| Crystal | Space group | System | Method | Remark | Result |
|---|---|---|---|---|---|
| amorphous SiOₓ with x = 1.75 (modelled as Si40O70) | - | reaction Si-Si + H2 → Si-H + H-Si of one molecule with one Si-Si bond, at one 2.33 Å bond picked for a low transition state and as typical, with the attacked Si bonded to 3 O and 1 Si, and the leaving Si to 2 O and 2 Si at angles of 103°, 113° and 114° to the bond | r2SCAN on r2SCAN+rVV10 geometries | barely checked against measurements; the glass is a bond-switching model; other bonds change too; probably about 0.2 eV too low, to judge by coupled cluster on molecules | barrier height ΔE‡ relative to the infinitely separated molecule and glass 2.35 eV; energy barrier relative to the most stable pre-reaction complex at the bond 2.36 eV |
| zincblende InP | F-43m, no. 216 | W replacing In, ground-state structure at each charge state q | HSE06 | a doubtful electronic state | thermodynamic transition level ε(+1/0) relative to the valence band maximum at a hydrostatic volumetric strain of -1.5% 1.171 eV; thermodynamic transition level ε(+1/0) relative to the valence band maximum at a hydrostatic volumetric strain of +1.5% 1.204 eV; thermodynamic transition level ε(+1/0) relative to the valence band maximum under -2% biaxial strain in the (001) plane 1.078 eV; thermodynamic transition level ε(+1/0) relative to the valence band maximum under +2% biaxial strain in the (001) plane 1.070 eV; (+1/0) charge transition level above the VBM at -1% strain under uniaxial stress along [110] 1.128 eV; (+1/0) charge transition level above the VBM at +1% strain under uniaxial stress along [110] 1.165 eV |
| SiH2I2* → SiHI2* + H* on Cl-precovered Ni/Si-terminated NiSi(111) (6.9 Cl/nm²) | - | cell cross-section 1.16 nm^2 | rev-vdW-DF2 | - | silicon-hydrogen distance in the activated complex (bond being broken) 2.33 angstrom; ν_imag of the transition state (magnitude, slab frozen) 200 1/cm; total net Bader charge of the adsorbed species in the TS geometry -0.18 e; ZPE difference between transition state and initial state -0.07 eV |
| Sr-doped polar orthorhombic Hf0.5Zr0.5O2 (Pca2₁) with Sr on 3.12% of cation sites and charge-compensating vacancies on 1.56% of O sites | - | coherent with the (111) plane of the polar phase at -1% biaxial strain, in its own most stable orientation, one SQS supercell (Zr16Hf15SrO63) | HSE06 on r2SCAN+rVV10 geometries | not checked against measurements | computed E_gap (counting any defect levels) 5.2 eV |
| aqueous [Sb(C6H5O7)(OH)3]⁻ | - | octahedral, singlet, ligand bound by 1 alcohol O and 2 carboxyl O, protonated at carboxyl O; ligand, in any protonation state: citrate | B3LYP-D4/C-PCM with 12 explicit outer waters | - | mean Sb–O bond length to the ligand's alcohol group 2.016 angstrom; mean antimony–carboxyl oxygen bond length 2.119 angstrom; mean Sb–O(hydroxo) distance 1.965 angstrom; count of donated hydrogen bonds to outer-sphere water 3; number of H-bonds accepted from outer-shell waters 8 |
| TiN(111)–orthorhombic Hf0.5Zr0.5O2–TiN(111) sandwich structure with its oxygen content raised by 5.6 atoms/nm² | - | Ti atom (bonded to 4 N at 2.08 to 2.12 Å and 2 O at 2.17 to 2.41 Å; bonded to the added N; in the electrode's outer plane that the polarization points away from) at N on O's site (1.3 Å outside the electrode's outer plane that the polarization points away from) in a stack | LAK ΔSCF on r2SCAN geometries | atoms' shifts narrowly missed their lab check; one small model of the interface; the oxide has a head-to-head domain wall | Ti 2p3/2 BE (vs. E_F, calibrated to one measured line) 454.89 eV; shift in the titanium 2p binding energy from its average in the interior of the electrode in the structure without the defect -0.13 eV |
| F impurity in a Σ7 [-111](321) symmetric tilt boundary of FCC Ir | - | Ir-site substitution, solute areal density 3.62 nm⁻² | r2SCAN | the solute changed the boundary's structure | minimum F-Ir internuclear distance 2.06 angstrom; Bader charge of the F solute -0.66 e; normal expansion relative to the clean grain boundary -0.05 angstrom |
| Ni_5 on OH-covered monoclinic HfO2(-111) (terminal OH: 2.3 nm⁻², bridging OH: 2.3 nm⁻²) | - | most stable cluster geometry obtained, surface reaction not included | PBEsol | the same calculation in r2SCAN+rVV10 missed its lab check | cluster binding energy per atom vs. separated adatoms on the surface (positive = bound) 0.29 eV; single-atom removal energy, referenced to an isolated adatom on the surface 0.58 eV; excess energy per atom relative to the bulk metal 1.75 eV; average binding energy per atom of the supported cluster, free-atom reference (positive = bound) 3.71 eV |
| 4-atom Fe nanocluster on a single-layer 1T-PtSe2 nanosheet | - | without surface reaction | HSE06+D3(BJ)//r2SCAN+rVV10 | the same calculation in r2SCAN+rVV10 missed its lab check; rests on an intact structure that is metastable against reacting with the surface; the flat form isn't level | energy of the heaped or upright form relative to the flat-lying form 0.18 eV |
| Hf | P63/mmc, no. 194 | vacancy-mediated migration of Rh, occupying the Hf lattice site, associated with a missing Hf atom | RPBE on r2SCAN geometries | the same calculation in r2SCAN missed its lab check on differences between solutes | Q with thermal equilibrium vacancies 2.81 eV; Q at fixed vacancy concentration 0.56 eV |
| amorphous oxide of Ga and Zn in the atomic ratio 5:1 | - | O atom (bonded to 2 Ga and 1 Zn; 2.72 Å from the defect) at interstitial H (charge -1; as a hydroxyl; nearest metals Ga at 2.4 Å, Ga at 2.5 Å, Ga at 2.6 Å, Ga at 3.1 Å and Ga at 3.2 Å) | r2SCAN | such values missed their lab check; a learned potential made the glass; metals trap two of the electrons; includes a lasting rearrangement of the glass | C_Q (e²qQ/h) of ¹⁷O -5.30 MHz; electric-field-gradient (EFG) asymmetry η 0.87 |
| AuAl2 | Fm-3m | fluorite-type structure, in shear on (111) along [11-2], other stresses relaxed | r2SCAN | past the first instability in r2SCAN | ε_⊥ (normal to the slip plane) at shear strain γ = 21% -2.2 %; ε_⊥ (normal to the slip plane) at shear strain γ = 24.5% -2.8 %; ε_⊥ (normal to the slip plane) at shear strain γ = 28% -2.8 %; ε_⊥ (normal to the slip plane) at shear strain γ = 31.5% -2.2 % |